r²SCAN+rVV10 gives the (11-20) surface of YAs3S6 (space group R-3) an ionization potential of 6.22 eV.

r2SCAN predicts that tetragonal MgCdZn$_{2}$S$_{4}$ (102) (space group I$\bar{4}$2m, no. 121) has an ionization potential of 6.42 eV.

r²SCAN+U gives cubic MnGeF$_{6}$ (100) (space group Fm$\bar{3}$m, no. 225) an ionization potential of 8.03 eV.

r2SCAN predicts that orthorhombic K$_{2}$ZnO$_{2}$ (010) (space group Ibam, no. 72) has an ionization potential of 2.69 eV.

r2SCAN predicts that orthorhombic MgCd$_{2}$O$_{3}$ (001) (space group Cmcm, no. 63) has an ionization potential of 5.16 eV.

r2SCAN predicts that the (01-18) surface of Ca3PbSe4 (space group R-3m) has an ionization potential of 4.74 eV.

r2SCAN gives monoclinic Y$_{2}$MnFeO$_{6}$ (010) (space group P2$_{1}$/c, no. 14) an ionization potential of 4.74 eV.

r²SCAN+rVV10 gives monoclinic AgAlSeS (010) (space group Cc, no. 9) an ionization potential of 6.07 eV.

r2SCAN gives the (100) surface of MgHg3Te4 (space group P-43m) an ionization potential of 5.51 eV.

r2SCAN predicts that the (110) surface of Tl2CdGeS4 (space group I-42m) has an ionization potential of 4.98 eV.

r2SCAN gives dolomite-type MgSn(BO$_{3}$)$_{2}$ (10$\bar{1}$4) an ionization potential of 7.14 eV.

r2SCAN gives tetragonal MgHgCd$_{2}$S$_{4}$ (102) (space group I$\bar{4}$2m, no. 121) an ionization potential of 6.27 eV.

PBEsol predicts that the (110) surface of Ga2GeTe (space group I-42d) has an ionization potential of 4.59 eV.

r2SCAN gives monoclinic In$_{3}$Se$_{2}$S$_{2}$ (100) (space group C2/m, no. 12) an ionization potential of 5.44 eV.

r²SCAN+rVV10 gives orthorhombic BaCdO$_{2}$ (101) (space group Pnma, no. 62) an ionization potential of 3.11 eV.

r2SCAN gives the (0001) surface of InGeSe (space group R-3m) an ionization potential of 5.73 eV.

r²SCAN+D4 gives orthorhombic LaAsTe (111) (space group Pnma, no. 62) an ionization potential of 4.15 eV.

r2SCAN predicts that orthorhombic ZnPt$_{3}$O$_{6}$ (021) (space group Cmmm, no. 65) has an ionization potential of 6.09 eV.

r²SCAN+rVV10 gives the (0001) surface of KSbO3 (space group R-3) an ionization potential of 4.17 eV.

r2SCAN predicts that orthorhombic Ga$_{4}$As$_{2}$O$_{9}$ (010) (space group Pbam, no. 55) has an ionization potential of 6.70 eV.

r2SCAN predicts that orthorhombic sodium ozonide (110) (space group Imm2, no. 44) has an ionization potential of 5.83 eV.

r2SCAN predicts that orthorhombic Be$_{2}$PN$_{3}$ (100) (space group Cmc2$_{1}$, no. 36) has an ionization potential of 6.45 eV.

r2SCAN predicts that rhombohedral La$_{2}$(CN$_{2}$)$_{3}$ (01$\bar{1}$2) (space group R$\bar{3}$c, no. 167) has an ionization potential of 5.68 eV.

PBEsol predicts that orthorhombic rubidium difluorophosphate (001) (space group Pnma, no. 62) has an ionization potential of 6.95 eV.